DFT-HSE06 gives CaSnCl4 (P4/nmm) a computed smallest direct gap of 4.114 eV.

SevenNet-l3i5 (machine-learned potential) predicts that Ru2CoPdSi8 (R3m) has an E_f of -0.4 eV per atom.